Simulation summary

With RPBE, we obtain for Al8Ge(001) in I4/mmm, No. 139 an adsorption energy of H by RPBE of 0.24 eV.
With RPBE, we obtain for RhPd2(0001) in P-3m1, No. 164 an adsorption energy of H by RPBE of -0.25 eV.
Calculations on TmNi3Zn9(001) in C2/m, No. 12 with RPBE (remark: relaxed again to a volume 8% larger than its try's) yield an adsorption energy of H by RPBE of -0.25 eV, an adsorption energy of S by RPBE of -1.29 eV and an adsorption energy of H less that of S by RPBE of 1.04 eV.
Calculations on Mn4Fe3Al(001) in Immm, No. 71 with RPBE yield an adsorption energy of H by RPBE of -0.605 eV.
Calculations on Hf3ZrN(001) in Cm, No. 8 with RPBE yield an adsorption energy of H by RPBE of -0.98 eV.
With RPBE, we obtain for YPd8(301) in I4/mmm, No. 139 an adsorption energy of H by RPBE of -0.56 eV.
Calculations on CuGeAs2 in I-42d, No. 122 with RPBE yield an adsorption energy of H by RPBE of -0.051 eV, an adsorption energy of CO by RPBE of -0.51 eV and an adsorption energy of H less that of CO by RPBE of 0.46 eV.
With RPBE, we obtain for the (001) surface of Sc2NbNi9 in P4/mmm an adsorption energy of H by RPBE of -0.817 eV, an adsorption energy of CO by RPBE of -2.09 eV and an adsorption energy of H less that of CO by RPBE of 1.27 eV.
Calculations on SrAg8Al4(100) in I4/mmm, No. 139 with RPBE yield an adsorption energy of H by RPBE of -0.05 eV.
With RPBE, we obtain for RhIr7(111) in Fm-3m, No. 225 (slab: large) an adsorption energy of H by RPBE of -0.34 eV, an adsorption energy of CO by RPBE of -1.784 eV and an adsorption energy of H less that of CO by RPBE of 1.45 eV.
With RPBE, we obtain for Mo5As4(110) in I4/m, No. 87 an adsorption energy of H by RPBE of 0.11 eV.
Calculations on the (012) surface of CoNi3Ge4 in P21/m with RPBE yield an adsorption energy of H by RPBE of -0.09 eV.